According to PET-OMat-S (machine-learned potential), MoSn2SSe5 (P3m1) (remark: doubtful: it includes the strain energy of another functional's geometry) has a heat of formation of -0.28 eV atom⁻¹. According to mBEEF, CoMoSi (Pnma) (remark: doubtful: it includes the strain energy of another functional's geometry) has a heat of formation of -0.42 eV atom⁻¹. At the MACE-MPA-0 (machine-learned potential) level, Y4AuHg (P4/mmm) shows a heat of formation of -0.43 eV atom⁻¹. According to hybrid DFT (HSE06), ZnIn2SnN4 (Pm) has a heat of formation of 0.09 eV atom⁻¹. At the DFT (PBEsol) level, Zn2MgSe2Te (P3m1) shows a heat of formation of -0.70 eV atom⁻¹. At the AM05 level, Cu3Co2Hf3 (P-62m) (remark: doubtful: it includes the strain energy of another functional's geometry) shows a heat of formation of -0.22 eV atom⁻¹. At the MS-PBEl level, VTe3 (P21/m) (remark: doubtful: it includes the strain energy of another functional's geometry) shows a heat of formation of -0.22 eV atom⁻¹. At the WC level, double perovskite Ba2NaO6I (remark: doubtful: it includes the strain energy of another functional's geometry) shows a heat of formation of -1.82 eV atom⁻¹. At the MACE-MPA-0 (machine-learned potential) level, In2FeS4 (I-4) shows a heat of formation of -0.46 eV atom⁻¹. At the r2SCAN+SOC level, ordered Rb0.5Na0.5PbSb (P3m1) shows a heat of formation of -0.37 eV atom⁻¹. At the DFT (r2SCAN) level, Sn2Al3MnY3 (P-62m) shows a heat of formation of -0.59 eV atom⁻¹. According to PET-OMAD-S (machine-learned potential), ReMoTe4 (P-6m2) (remark: doubtful: it includes the strain energy of another functional's geometry) has a heat of formation of 0.02 eV atom⁻¹. At the SevenNet-l3i5+D3(BJ) (machine-learned potential) level, ordered In0.8Al0.2P0.2As0.8 (Cm) shows a heat of formation of -0.24 eV atom⁻¹. At the hybrid DFT (HSE06) level, Cu6Ir (C2/m) (remark: doubtful: it includes the strain energy of another functional's geometry) shows a heat of formation of 0.08 eV atom⁻¹. According to DFT (PBEsol), Ni2PtPdSi4 (P1) (P1 order with 33% unlike pairs) has a heat of formation of -0.63 eV atom⁻¹. At the DFT (r2SCAN) level, Pd2Mo (Immm) shows a heat of formation of -0.09 eV atom⁻¹.